| Compound | Symmetry | System | Functional | Calculated band gap [eV] |
|---|---|---|---|---|
| LaAlTiO5 | C2/c | +1.5% biaxial strain in the (001) plane | PBEsol | 3.5 |
| Ni4IrPdGe2 | P-4m2, no. 115 | - | PBEsol | 0.0 |
| Fe6Al2O | Fm-3m | - | PBEsol+SOC | 0.0 |
| B20 chromium monogermanide | P2_13, no. 198 | P = 9 GPa | PBEsol | 0.0 |
| CdHgZn2Te4 | Pm | +1.2% biaxial strain in the (001) plane | HSE06 | 1.1 |
| ScPb2TaO6 | P4/mmm, no. 123 | - | r2SCAN | 2.5 |
| Ag2Cu3CoSn2 | Pm, no. 6 | - | LDA | 0.0 |
| Ta4Ir5Bi5 | I-4 | - | mBJ | 0.8 |
| O | P42/mnm | at 3 GPa | r2SCAN+D3(BJ) | 1.2 |
| BaSrGa4O8 | P1, no. 1 | lattice fixed to that of BaSrAl4O8 | LDA | 3.2 |
| Zr3PtNiMnAl3 | P-6, no. 174 | - | mBEEF | 0.0 |
| ordered Ba0.5Sr0.5O2 | C2/m, no. 12 | P = 12 GPa | M11 | 9.4 |